First-principles data

Ge<sub>5</sub>Si<sub>4</sub>C [R3m, rhombohedral], (11-20)-oriented surface, 7.6 Å thick
functional: r2SCAN
ionization potential (IP): 4.82 eV

Ge<sub>3</sub>Si [R3m, rhombohedral], neutral v<sub>Ge</sub> (site 3 of 6), in the germanium-rich limit, using a cell of 72 atoms
functional: HSE06
remark: doubtful: it includes the strain energy of another functional's geometry
energy of formation: 3.42 eV

MoPt<sub>2</sub> [Immm, orthorhombic], (100)-oriented surface, 6.9 Å thick
functional: HSE06
calculated band gap: 0.00 eV

SrCrMn2F8 [Cmmm], (100) surface, 10.5 Å slab
functional: HISS
remark: not the ground state
CBM depth below vacuum: 2.60 eV

MgCuAgTiS<sub>4</sub> [I-4, tetragonal]
functional: PBEsol
elastic stiffness constant C<sub>33</sub>: 87.15 GPa
elastic stiffness constant C<sub>44</sub>: 19.46 GPa
Γ-point frequency of the computational cell's topmost phonon branch: 414.6 cm⁻¹
enthalpy of mixing ΔH<sub>mix</sub> from the I-4 end members MgAg<sub>2</sub>TiS<sub>4</sub> and MgCu<sub>2</sub>TiS<sub>4</sub>: -1.920 meV per atom
Poisson's ratio (Voigt–Reuss–Hill average): 0.402
longitudinal wave velocity of the polycrystalline aggregate: 4.997 km/s

Sr2CaGa2P4 [P1]
functional: r2SCAN+D3(BJ)
calculated band gap: 1.39 eV

Y<sub>6</sub>AsSe<sub>5</sub> [C2/m, monoclinic], (010)-oriented surface, 18.1 Å thick
functional: PBEsol
density of states within about 0.2 eV of the Fermi energy: 0.462 states/eV per atom

Pb<sub>4</sub>SnSeTe<sub>4</sub> [I4mm, tetragonal], (110)-oriented surface, 12.7 Å thick
functional: HSE06
calculated band gap: 1.11 eV

Mn [P6<sub>3</sub>/mmc, hexagonal], neutral Mn<sub>i</sub>, 36 atoms/cell
functional: HSE06
density of states within about 0.4 eV of the Fermi energy: 0.784 states/eV per atom

Pt<sub>6</sub>PdSn [P4/mmm, tetragonal], neutral v<sub>Pd</sub>, 32-atom supercell, referenced to the pure elements
functional: OFR2
remark: doubtful: it includes the strain energy of another functional's geometry
energy of formation: 1.01 eV

Zn2Si3O8 [C2/m], neutral Si-on-Zn antisite, 26-atom cell, from the pure elements
functional: optB88-vdW
remark: doubtful: it includes the strain energy of another functional's geometry
energy of formation: 1.13 eV

spinel ZnGa<sub>2</sub>O<sub>4</sub> [Fd-3m, cubic], Co<sub>Ga</sub>, site fraction 1/8
functional: sX-LDA
calculated maximum gap around the Fermi energy: 4.584 eV
calculated energy of the lowest unoccupied state relative to the highest occupied state: 4.584 eV

CdAlSbS [R3m, rhombohedral], (11-20)-oriented surface, 6.4 Å thick
functional: HSE06
calculated band gap: 1.74 eV

Hf<sub>2</sub>Ti<sub>2</sub>C<sub>3</sub>N [R-3m, rhombohedral]
functional: MACE-MPA-0 (machine-learned potential)
remark: without LO-TO splitting
highest-frequency Γ mode without LO–TO splitting: 682 cm⁻¹

Sr<sub>3</sub>CaO<sub>4</sub> [Pm-3m, cubic], F<sub>O</sub> (next to 6 Sr), site fraction 1/16
functional: N12
remark: doubtful: the moment doesn't fit the electron count, so bands are partly filled on this k-mesh
M<sub>tot</sub> per cell: 0.776 Bohr magnetons
largest atomic spin magnetic moment: 0.028 Bohr magnetons

In<sub>8</sub>Se<sub>7</sub>S [P3m1, trigonal]
functional: r2SCAN+D3(BJ)
a-axis lattice constant: 4.005 angstrom
c-axis length: 33.58 angstrom

SnPb7S2Se4Te2 [I4/mmm]
functional: r2SCAN
remark: doubtful: the gap is so narrow that the bands may be inverted
electron effective mass m*: 0.14 m_e

SrTaF<sub>7</sub> [P2<sub>1</sub>/m, monoclinic], (010)-oriented surface, 7.2 Å thick
functional: PBEsol
ionization potential (IP): 9.34 eV

InAl4N4Sb [I-4]
functional: r2SCAN
remark: doubtful
hole effective mass (harmonic mean over directions): 1.612 m_e

Cd5ZnS2Se4 [Cm], neutral S interstitial, 36-atom cell
functional: HSE06
calculated maximum gap around the Fermi energy: 1.559 eV
calculated energy of the lowest unoccupied state relative to the highest occupied state: 1.559 eV

Ga<sub>6</sub>NP<sub>3</sub>As<sub>2</sub> [Pm, monoclinic], Zn<sub>Ga</sub> (site 5 of 6), site fraction 1/12
functional: r2SCAN
calculated maximum gap around the Fermi energy: 0.274 eV
calculated energy of the lowest unoccupied state relative to the highest occupied state: 0.000 eV

TiTaSn [I4/mmm, tetragonal], (001)-oriented surface, 21.9 Å thick
functional: PBEsol
specific surface energy: 0.98 J/m^2

alpha-As2Te3 [C2/m], Ga substituting for Te (site 1 of 3), 1 in 18
functional: HSE06
calculated energy of the lowest unoccupied state relative to the highest occupied state: 0.000 eV

CeRuAsO [P4/nmm, tetragonal], (101)-oriented surface, 10.8 Å thick
functional: PBEsol
remark: doubtful
density of states within about 0.2 eV of the Fermi energy: 1.554 states/eV per atom